DFT results

crystal	symmetry	functional	bulk modulus [GPa]
Ag32Sn7IrSe32	Cm	r2SCAN+rVV10	43
intermetallic Ti4MoRe5	No. 123	r2SCAN meta-GGA	257